TaTiRe2 (P2/m, #10) by PBE -> mean distance from the Ti site to its 8 nearest neighbours 2.733 Å
TiYTa2O8 (C2) by PBE -> mean distance from the Ti site to its 8 nearest neighbours 2.254 Å
TiW3 (P2/m, #10) by PBE -> mean distance from the Ti site to its 8 nearest neighbours 2.756 Å